{"formula": "HfSeH₂", "sg": "#166", "xc": "vdW-DF3-opt1", "frequency of the lowest Γ-point optical mode (negative values denote imaginary frequencies) [cm^-1]": 45.52}
{"formula": "Al₅AsSb₄", "sg": "#160", "xc": "r²SCAN", "calculated energy band gap [eV]": 0.79}
{"formula": "ZrTi₃Te₈", "sg": "#166", "xc": "LDA", "remark": "doubtful", "average DOS within approximately ±0.4 eV of the Fermi level [states/eV per atom]": 0.515}
{"formula": "Ag₂CdGeS₂Te₂", "sg": "#5", "xc": "r2SCAN+D3(BJ)", "remark": "doubtful: it includes the strain energy of another functional's geometry", "heat of formation [eV atom⁻¹]": -0.31}